With PET-OMat-S (machine-learned potential), we obtain for Ba2LuAsO6 in Fm-3m a cell volume per atom of 13.8 A^3/atom.

With r2SCAN+D3(BJ)-ATM, we obtain for Ba1 Ga2 S1 Se1 Te2 in Ama2, no. 40 a CBM effective mass of 0.38 m0.